Simulation summary

Q: What does DFT-r2SCAN give for the (-111) surface of NdCuW2O8 (P-1) (ending in O over O and O)?
A: The surface energy per unit area is 0.5 J m-2.

Task: estimate the DFT-r2SCAN result for the (110) surface of chalcopyrite Ga0.5Al0.5N (outermost layer GaAlN2, subsurface GaAlN2, from the bulk band edges).
Answer: conduction band minimum below the vacuum level 2.8 eV

Q: What does DFT-HSE06 give for the (100) surface of CaO2 (Pna2_1) (outermost layer O, subsurface Ca, from the bulk band edges)?
A: The ionization energy is 6.0 eV.

Q: What does r2SCAN with HSE06 band edges give for Cl on O's site in Sc2Mo3O12 (Pbcn) (site 8d at 0.17 0.36 0.2)?
A: The zero-phonon line for hole capture in charge state 0 is 3.92 eV, the Franck–Condon shift for hole capture at charge 0 is 1.09 eV, the average vibrational quantum for hole capture by a center of charge 0 is 83 meV, the lower bound on the Huang–Rhys factor S for hole capture in charge state 0 is 13.2, the classical barrier for nonradiative hole capture in charge state 0 is 1.83 eV and the free-to-bound emission peak (radiative hole capture, initial q = 0) is 2.83 eV.

Q: What does DFT-r2SCAN give for the (101) surface of YMnSe3 (Pnma) (ending in Se over Y)?
A: The local moment on the manganese atoms nearest the surface is 4.31 μ_B.

Q: What does DFT-r2SCAN give for the (201) surface of ScSe2 (C2/m) (ending in Se over Se and Sc)?
A: The mean of the two principal surface stresses (tension positive) is 0.4 N/m.

Q: What does r2SCAN+U give for the (10-1) surface of Co(VO)2(PO4)2 (P21/c) (ending in V over 2 O, from the bulk band edges)?
A: The ionization energy is 6.0 eV.

Q: What does r2SCAN+rVV10 give for PtPdSr6 (Amm2)?
A: The first-neighbor distance r(Sr–Pt) is 3.04 Å and the first-neighbor distance r(Sr–Pd) is 3.08 Å.

Task: estimate the r2SCAN+rVV10 result for Sc3Te4 (C2/m).
Answer: magnetic moment 0.0 Bohr magnetons per atom

Task: estimate the DFT-HSE06 result for a gallium vacancy in GaPoBr (P2_1/c).
Answer: (3+/1+) transition level above the valence band 0.10 eV, (3+/1+) transition level below the conduction band 2.09 eV, (1+/0) donor level above the valence band 1.02 eV, (1+/0) donor level below the conduction band 1.18 eV, (0/1−) acceptor level above the valence band 1.05 eV and (0/1−) acceptor level below the conduction band 1.15 eV

Q: What does DFT-HSE06 give for the (10-11) surface of BaSrAs2 (P-62m) (ending in half a plane of Sr over BaAs, from the bulk band edges)?
A: The ionization energy is 3.1 eV.

Task: estimate the r2SCAN with HSE06 band edges result for a fluorine atom occupying an oxygen lattice site in Al2SrGeO6 (C2/c) (8f (0.18, 0.02, 0.08)) (remark: further charges may be stable).
Answer: (1+/0) donor level above the valence band 4.29 eV and (1+/0) donor level below the conduction band 1.33 eV

Task: estimate the r2SCAN with HSE06 band edges result for S on O's site in BaCO3 (Pmmn) (site 4e at 0.25 0.55 0.63) (remark: further charges may be stable).
Answer: (1+/0) donor level above the valence band 0.87 eV and (1+/0) donor level below the conduction band 5.60 eV

Task: estimate the r2SCAN with HSE06 band edges result for a nickel atom occupying an arsenic lattice site in Ag3AsS4 (Pmn2_1).
Answer: number of unpaired spins in charge state +1 0.00, number of unpaired spins in charge state 0 1, number of unpaired spins in charge state -1 2 and number of unpaired spins in charge state -2 3

Q: What does r2SCAN+rVV10 give for the (0001) surface of TbRbS2 (R-3m) (outermost layer a half-occupied layer of Rb, subsurface S, from the bulk band edges) (remark: 4f levels left out)?
A: The ionization energy is 1.9 eV.

Task: estimate the DFT-HSE06 result for C on O's site next to Mo on In's site in bixbyite In2O3 (Ia-3) (remark: C_O(+6) may not be converged; a level of C_O–Mo_In may be missing).
Answer: association energy (EF at midgap, energy cost of separating the pair) -2.66 eV